Computed values

compound  space group  system  method  remark  result
SrTe (11-20) surface  P6_3/mmc, No. 194  11.5 Å thick film  r2SCAN+SOC  doubtful: it includes the strain energy of another functional's geometry  surface energy 0.60 J/m2
Sc5SiS4  I4/m  -  DFT (r2SCAN)  -  formation energy -1.91 eV/atom
GaAlAsSb (010) surface  Cm, No. 8  8.0 Å thick film  DFT-PBEsol  -  calculated band gap 0.00 eV
Sc2SnO2 (100) surface  I4/mmm, No. 139  3.6 Å thick film  rVV10  -  work function 4.60 eV
Ti2CSb (11-20) surface  R-3m, No. 166  4.8 Å thick film  LDA (VWN)  -  density of states within about 0.2 eV of the Fermi level 0.903 states/eV per atom
Li4NpO5  I4/m, No. 87  neutral O vacancy defect (VO) (next to 4 Li and 2 Np), 30-site supercell  PBEsol+U  -  net spin moment of the cell 5 μB; largest spin moment on one atom 1.643 μB
YNbAsO  P4/nmm  (100) surface, 3.9 Å film  SevenNet-0 (machine-learned potential)  -  surface energy 0.97 J/m2
Rh4PtAl5 (110) surface  P4/mmm, No. 123  4.2 Å thick film  HISS  -  calculated band gap 0.00 eV
CoPdGe2Si2 (11-20) surface  R3m, No. 160  7.9 Å thick film  HSEsol  -  calculated band gap 0.00 eV
CaY6Se8  Fm-3m, No. 225  neutral interstitial B atom (B_i), 60-site supercell  r2SCAN+rVV10  doubtful  density of states within about 0.4 eV of the Fermi level 0.325 states/eV per atom
Al5NP3As  Imm2, No. 44  -  DFT (r2SCAN)  doubtful  electron effective mass 0.35 m_e
MgCd3Se4  P3m1  Sb substituting for Se (site 1 of 4), 1 in 16  DFT (r2SCAN)  doubtful: the moment doesn't fit the electron count, so bands are partly filled on this k-mesh  net spin moment of the cell 0.778 μB; largest spin moment on one atom 0.251 μB
Sc2AsSb  R-3m, No. 166  -  hybrid DFT (HSE06)  -  density of states within about 0.2 eV of the Fermi level 0.117 states/eV per atom
Rh2PtIn (100) surface  I4/mmm, No. 139  6.0 Å thick film  DFT (r2SCAN)  -  surface energy 1.76 J/m2
AgCuHgSiS4 (100) surface  I-4, No. 82  8.3 Å thick film  DFT (r2SCAN)  -  mean distance to the nearest neighbour 2.259 Å; distance between the film's outermost nuclei 7.954 Å; shortest distance between two atoms 2.056 Å
PtZn3 (100) surface  I4/mmm, No. 139  9.5 Å thick film  optPBE-vdW  -  calculated band gap 0.00 eV
CaV2O5  Pmmn, No. 59  Nb substituting for vanadium (Nb_V), 25% Nb-doped  SOGGA  not the ground state; doubtful: the moment doesn't fit the electron count, so bands are partly filled on this k-mesh  calculated widest gap near the Fermi level 2.078 eV; calculated gap between filled and empty levels 0.000 eV
RbAlSbH  R3m, No. 160  -  r2SCAN+SOC  -  hole mass (harmonic mean over directions) 0.264 m_e
Ca4PtAu  P4/mmm  (101) surface, 16.2 Å film  r2SCAN+D3(BJ)  -  work function 2.68 eV
Y2AgSe (001) surface  Cmcm, No. 63  8.3 Å thick film  DFT (LDA)  doubtful: it includes the strain energy of another functional's geometry  surface energy 1.35 J/m2
MgCu2SiS4  Pmn2_1, No. 31  Ni substituting for Mg (NiMg), 1 in every 4 substituted  PBEsol+SOC  -  net spin moment of the cell 1.988 μB; largest spin moment on one atom 1.019 μB; largest orbital moment on one atom, in size 0.165 μB
KRuO3  R-3m  -  AM05  -  density of states within about 0.4 eV of the Fermi level 0.368 states/eV per atom
RbHS (100) surface  Cmcm, No. 63  12.2 Å thick film  hybrid DFT (HSE06)  -  calculated band gap 3.95 eV
Si4CGe3  I-42m, No. 121  B substituting for C (BC), 1 in every 8 substituted  DFT (r2SCAN)  doubtful  substitution energy 0.02 eV
YGaSe2 (11-20) surface  R-3m, No. 166  4.0 Å thick film  DFT (r2SCAN)  -  surface energy 0.49 J/m2
Ca2LaRuO6  Pc, No. 7  -  r2SCAN+D3(BJ)  not the ground state  largest spin moment on one atom 1.796 μB
BaMn3As3  P63/m  -  DFT (r2SCAN)  doubtful: it relaxed to a cell whose proportions differ from the given one's by over 8%  bulk modulus 42 GPa
Fr4K2I5Cl  P-3m1, No. 164  -  DFT-PBEsol  -  volume 50.3 Å³/atom
RuWO5 (110) surface  Pmma, No. 51  6.7 Å thick film  N12  doubtful: it includes the strain energy of another functional's geometry  surface energy 1.54 J/m2
HfTiFe2Ir2Ga2  P-4m2, No. 115  -  PBEsol+DMFT  -  largest lasting moment of a d shell in the paramagnet 0.138 μB; largest instantaneous moment of a d shell 1.667 μB
Zr2Si  I4/mcm, No. 140  Sr substituting for Zr (SrZr), 1 in every 16 substituted  DFT-PBEsol  -  lattice constant a 6.601 Å; lattice constant c 5.322 Å; mean distance from the doped site to its 15 nearest neighbours 3.271 Å; change in volume per atom 2.511 %
rhombohedral KNbO3  -  Y substituting for Nb (YNb), 1 in every 7 substituted  DFT (LDA)  doubtful: it includes the strain energy of another functional's geometry  substitution energy 3.06 eV